First-principles data

hexagonal Sn₂S (P6₃/mmc); hybrid DFT (HSE06); computed electronic band gap 0.00 eV
rhombohedral In₃Al₂As₂Sb₃ (R3m), (0001) biaxial strain, ε = -1%; DFT-PBEsol; computed electronic band gap 0.00 eV
TiPdSi (P63mc); HSEsol; computed electronic band gap 0.00 eV
rhombohedral HgCoS₂ (R3̄m); hybrid DFT (HSE06); computed electronic band gap 0.00 eV